First-principles data

RPBE//r2SCAN+rVV10 run on F-covered monoclinic ZrO2(-111), 18.0 F atoms/nm², reaction Zr* + 4 F* + 4 H2(g) → Zr vacancy + ZrH4(g) + 4 HF(g) at a top Zr atom (originally bonded to 6 F; already out on the surface, 6.4 Å from its lattice site), for a reconstructed variant of the surface, lateral cell area 1.33 nm² (remark: r2SCAN+rVV10 missed its lab check on which materials etch; the surface has many rebuilt forms, and lower ones may exist; the surface is metastable, as it has a lower form) finished: overall reaction energy per atom removed = 10.02 eV
HSE06-D3(BJ)//r2SCAN+rVV10 run on α-AlF3(11-20) surface, reaction Al* + 3 F* + 2 Zn(C2H5)2(g) → Al vacancy + AlF(C2H5)2(g) + 2 ZnF(C2H5)(g) at a top Al atom (originally bonded to 5 F), A = 1.39 nm² per surface cell (remark: r2SCAN+rVV10 missed its lab check on which materials etch) finished: overall reaction energy per atom removed = 5.22 eV